Calculated properties

formula  space group  system  functional  electric quadrupole interaction parameter eQV_zz for osmium [mm/s]  V_zz(Os) [×10²¹ V/m²]  (V_xx − V_yy)/V_zz at the Os site
trigonal sodium lithium osmium oxide Na2Li2OsO6  P-31m, No. 162  189Os Mössbauer spectroscopy  r²SCAN  1.41  1.98  0.00